Calculated properties

* bare GaAs(110), surface As atom (bonded to 3 Ga, and to Ti of the adsorbate; 0.4 Å below the adsorbate-free surface's top heavy atom) beside intact adsorbed TiCl4, coverage 0.74 per nm²: PBEsol ΔSCF on r2SCAN+rVV10 geometries (remark: its lab check passed, but had no case like this) arsenic 3d5/2 core-electron binding energy shift (ΔCEBE) from the same level in the substrate 0.13 eV